Calculated properties

Crystal; Symmetry; System; Functional; Result
Cu₂NiO₄Si; P2/m; [001] axis strained uniaxially by +1.6%; MACE-MPA-0 (machine-learned potential); "strain energy per atom 2.294 meV per atom; uniaxial tensile stress (negative in compression) 4.431 GPa"
Ag2Cu; P4/mmm; -; MACE-MPA-0 (machine-learned potential); cell volume per atom 16 Å³ per atom
CdCrF6; R-3; on the lattice of ZnCrF6; DFT-r2SCAN; min. optical phonon freq. at Γ (imag. as negative) 119.8 cm⁻¹
Ru₂Sc₃Zn; P4/mmm; -; r2SCAN+D3(BJ); formation energy -0.6 eV atom⁻¹